First-principles data

1. TaCrB (Pnma): r2SCAN density of states at the Fermi level with spin-orbit coupling 0.36 per eV per atom, cohesive energy with SOC 6.27 eV/atom
2. Sr₂CaBiO₆ (C2/m): r2SCAN density of states at the Fermi level with spin-orbit coupling 0.57 per eV per atom
3. NiIr₅Zn₆ (Cmmm): r2SCAN density of states at the Fermi level with spin-orbit coupling 0.55 per eV per atom, cohesive energy with SOC 3.96 eV/atom
4. UNTe (P4/nmm): r2SCAN density of states at the Fermi level with spin-orbit coupling 0.68 per eV per atom
5. TmAuAl (Pnma): r2SCAN density of states at the Fermi level with spin-orbit coupling 0.49 per eV per atom
6. CrSb3S8 (R-3m): r2SCAN+rVV10 density of states at the Fermi level with spin-orbit coupling 0.25 per eV per atom
7. CrHfSe4 (P2/m): r2SCAN+rVV10 density of states at the Fermi level with spin-orbit coupling 0.41 per eV per atom
8. Sc₃Pt₁₂Al (P4/mmm): r2SCAN density of states at the Fermi level with spin-orbit coupling 0.67 per eV per atom, cohesive energy with SOC 5.83 eV/atom
9. Ni₆IrPd (P4/mmm): r2SCAN density of states at the Fermi level with spin-orbit coupling 1.15 per eV per atom
10. TaNiSi (P2₁/m): r2SCAN density of states at the Fermi level with spin-orbit coupling 0.57 per eV per atom, cohesive energy with SOC 6.24 eV/atom
11. Co2PdPt3 (P-3m1): r2SCAN density of states at the Fermi level with spin-orbit coupling 0.83 per eV per atom
12. Y₂Ir₃CuAl₄ (P4̄m2): r2SCAN density of states at the Fermi level with spin-orbit coupling 0.58 per eV per atom, cohesive energy with SOC 5.38 eV/atom
13. V₂Ir₃Ga (P4/mmm): r2SCAN density of states at the Fermi level with spin-orbit coupling 0.58 per eV per atom
14. Tl₃InSe₂ (C2/m): r2SCAN+rVV10 density of states at the Fermi level with spin-orbit coupling 0.16 per eV per atom
15. Mg₃Ag₃Au₂ (Pmmm): r2SCAN density of states at the Fermi level with spin-orbit coupling 0.27 per eV per atom
16. Ta5Ru6Ge (Immm): r2SCAN density of states at the Fermi level with spin-orbit coupling 0.75 per eV per atom
17. Ag3HfF8 (Pm-3m): r2SCAN density of states at the Fermi level with spin-orbit coupling 0.80 per eV per atom
18. Y₂TaMnSi₂ (P4̄m2): r2SCAN density of states at the Fermi level with spin-orbit coupling 0.43 per eV per atom, cohesive energy with SOC 5.32 eV/atom
19. Ca2Ni3IrGe4 (P-4m2): r2SCAN density of states at the Fermi level with spin-orbit coupling 0.38 per eV per atom
20. BaSrSn₂Bi (Imm2): r2SCAN+rVV10 density of states at the Fermi level with spin-orbit coupling 0.36 per eV per atom
21. Mg₃Pt₄In (I4/mmm): r2SCAN density of states at the Fermi level with spin-orbit coupling 0.20 per eV per atom
22. Li₂YPaSe₄ (P2/m): r2SCAN density of states at the Fermi level with spin-orbit coupling 0.22 per eV per atom
23. Sc₄HfIn₅ (P4/mmm): r2SCAN density of states at the Fermi level with spin-orbit coupling 0.50 per eV per atom
24. ZrPd15Sn4 (P4/mmm): r2SCAN density of states at the Fermi level with spin-orbit coupling 0.20 per eV per atom